DFT results

BaPbAl₄O₈ (Pm) | HSE06 hybrid DFT | theoretical Eg 5.61 eV
Sc4GaC2Sb (P-6m2) | r2SCAN meta-GGA | unit cell dimension a 3.364 angstrom | cell length c 14.36 angstrom | density 4.667 g/cc | avg. NN distance rNN 2.477 angstrom
Rb₃TcO₄ (I-42m), under uniaxial strain of -1% in the [100] direction | mBJ | average electron effective mass 3.20 m_e
PbCa₃O₄ (Pm-3m) | r2SCAN meta-GGA | formation energy -2.66 eV atom⁻¹
AgIn₃N₂Se₂ (P-4m2) | M06-SX | theoretical Eg 0.00 eV
Cd₂ZnSSe₂ (Cmc2₁), under uniaxial strain of +2.4% in the [100] direction | Stillinger-Weber (force field) | ΔE vs. the undeformed cell 3.577 meV per atom | axial stress under uniaxial loading (tensile positive) 1.921 GPa
Zr8Fe3Pt (C222), +3.6% shear strain between [001] and [010] | LAK | theoretical Eg 0.00 eV
TiGa₇ (Fm-3m) | GGA-PBEsol | bulk modulus K 80 GPa
Hf₄NbWN₆ (Amm2) | HSE06 hybrid DFT | average DOS within approximately ±0.4 eV of the Fermi level 0.206 states/eV per atom
FeRhPd2 (P4/mmm) | PET-OMat-S (machine-learned potential) | bulk modulus K 145 GPa
CoCuO4 (I41md) | HSE03 | theoretical Eg 0.00 eV
Rb₂SrZn₂S₄ (C2/m) | PET-MAD-S 1.6 (machine-learned potential) | isotropic shear modulus μ (Hill approximation) 16.02 GPa | Young's modulus E in the Hill approximation 39.73 GPa | Poisson's ratio νH in the Hill approximation 0.240 | longitudinal acoustic velocity (polycrystalline average) 3.621 km/s | S-wave velocity of the polycrystalline material 2.119 km/s | Debye temperature from elastic constants 233.9 K